First-principles data

Calculations on CaAuAs (P-6m2) with HSE06 yield a calculated electronic band gap of 0.00 eV.
With r2SCAN, we obtain for the (1 1 0) face of Mg2V2O7 (C2/m) (film 5.0 angstroms in thickness) a calculated electronic band gap of 3.16 eV.
Calculations on the (11-20) face of Ta2VO6 (P-31m) (film 5.2 angstroms in thickness) with HSE06 yield a calculated electronic band gap of 0.73 eV.
With r2SCAN+rVV10, we obtain for CuPtF6 (R-3) a calculated electronic band gap of 0.00 eV.
With PBEsol, we obtain for the (0 1 0) face of Ba3SnCl2 (Immm) (film 9.9 angstroms in thickness) a calculated electronic band gap of 0.00 eV.
Calculations on Ir4CuAl5 (P4/mmm) with HSE06 yield a calculated electronic band gap of 0.00 eV.
Calculations on the (1 0 0) face of WZnAl2 (I-4m2) (film 7.4 angstroms in thickness) with SCAN+rVV10 yield a calculated electronic band gap of 0.00 eV.
Calculations on Na2H4BO4Cl (P4/nmm) with evGW0@r2SCAN yield a calculated electronic band gap of 8.41 eV.
With HISS, we obtain for the (11-20) face of SrAgBi (P6_3mc) (film 7.3 angstroms in thickness) a calculated electronic band gap of 0.47 eV.
With HSE06, we obtain for Ti3TaC3 (Cmcm) a calculated electronic band gap of 0.00 eV.
With PBEsol, we obtain for a (100)-oriented film of K2NaScF6 (roughly 12 Å in thickness, outermost F sites occupied by Br) a calculated electronic band gap of 3.88 eV.
With BEEF-vdW, we obtain for the (0 0 1) face of Fe2Pt2Ni3 (I4/mmm) (film 12.4 angstroms in thickness) a calculated electronic band gap of 0.00 eV.